Computed values

CuNi2PtO5 (C2/m)
functional: r2SCAN+U
formation energy: -0.91 eV per atom

orthorhombic O5Pb2Ti (Ima2)
functional: r2SCAN meta-GGA
formation energy: -1.93 eV per atom

Sr4Co3RuO12 (P2/m)
functional: r2SCAN+U
formation energy: -2.01 eV per atom

rhombohedral AuGeP (R3m)
functional: r2SCAN+rVV10
formation energy: -0.09 eV per atom

Sm2O3 (C2/m)
functional: r2SCANh
formation energy: -3.75 eV per atom
measured: formation enthalpy = -1815.4 kJ/mol (B-type monoclinic)

orthorhombic B2TaZr4 (Pmmn)
functional: r2SCAN meta-GGA
formation energy: -0.42 eV per atom

sodalite-type zinc monoxide
functional: r2SCAN meta-GGA
formation energy: -1.53 eV per atom
measured: ZnO (P63mc): formation enthalpy = -83.17 kcal/mol (powder, 298 K, inactive, BET 0.5 m2/g)

tetragonal Cu2Mn3Te4 (I-42m)
functional: r2SCANh
formation energy: -0.49 eV per atom

monoclinic Al2CuGaO5 (P21/m)
functional: r2SCAN meta-GGA
formation energy: -2.49 eV per atom

monoclinic GaLaO6Y2 (P21)
functional: r2SCAN meta-GGA
formation energy: -3.40 eV per atom

MnReF6 (P2/c)
functional: r2SCAN+U
formation energy: -2.57 eV per atom

triclinic platinum monocarbide (P-1)
functional: r2SCAN+rVV10
formation energy: 0.07 eV per atom

monoclinic N5TaY2Zn2 (Cm)
functional: r2SCAN meta-GGA
formation energy: -1.14 eV per atom

Li2Mn3Ga2Te8 (P-4)
functional: r2SCAN meta-GGA
formation energy: -0.55 eV per atom

2H-vanadium(IV) selenide (P63/mmc)
functional: r2SCAN+rVV10
formation energy: -0.85 eV per atom

manganese metagermanate ilmenite
functional: r2SCAN+U
formation energy: -2.00 eV per atom

triclinic Ag2CuO4Se (P-1)
functional: r2SCAN+rVV10
formation energy: -0.52 eV per atom

rock-salt lanthanum monoantimonide (Fm-3m)
functional: r2SCAN+rVV10
formation energy: -1.52 eV per atom
measured: formation enthalpy = -70.8 kcal/mol (NaCl type)

GeTa4W4S16 (C2/m), no spin
functional: r2SCAN+rVV10
formation energy: -1.00 eV per atom

orthorhombic MgNa2S2 (Ibam)
functional: HSE06 hybrid DFT
formation energy: -1.33 eV per atom

monoclinic Pt4Si (C2/m)
functional: r2SCAN meta-GGA
formation energy: -0.47 eV per atom

La2Sc3Ni5 (P21/m), no spin
functional: r2SCAN meta-GGA
formation energy: -0.38 eV per atom

tetragonal CCoFO3 (P4/nmm)
functional: r2SCAN+U+rVV10
formation energy: -1.38 eV per atom

monoclinic OSTe (P21)
functional: r2SCAN+rVV10
formation energy: -0.51 eV per atom